| Formula | Space group | Case | Theory | Remark | Distance between the In-In neighbours that the load stretches most (at 7.9% shear strain) [Å] |
|---|---|---|---|---|---|
| In (indium) | #139 | bct, (011)[100] shear, other stress components relaxed | r2SCAN meta-GGA | in r2SCAN the structure is unstable, or nearly so, even before it's strained; past the peak, where the crystal may have given way | 3.590 |